rock-salt hafnium nitride, compare: structure by RPBE → band gap in RPBE 0.00 eV; vs measured: band gap = 0 eV (a metal, no gap)
ZrTiN₂ (#166), compare: mixture by RPBE → band gap in RPBE 0.00 eV
orthorhombic tantalum(V) nitride, compare: mixture by RPBE → band gap in RPBE 1.29 eV
K₃Bi₄Te₈ (#164), compare: mixture by RPBE → band gap in RPBE 0.00 eV
TiNiGe (#62), compare: structure by RPBE → band gap in RPBE 0.00 eV
Re₃As₇ (#229), compare: mixture by RPBE → band gap in RPBE 0.00 eV
ZrIr2 (Fd-3m), compare: structure by RPBE → band gap in RPBE 0.00 eV; vs measured: band gap = 0 eV (Laves, a metal, no gap)